DFT results

Q: What does r2SCANh give for HfMoSb4 (space group Cm)?
A: The theoretical min. direct gap is 0.08 eV, the ρ is 9.21 g/cm3 and the E_hull (compound itself excluded from the hull) is -8 meV per atom.

Task: estimate the hybrid DFT (HSE06) result for lithium niobite (LiNbO2).
Answer: theoretical min. direct gap 2.40 eV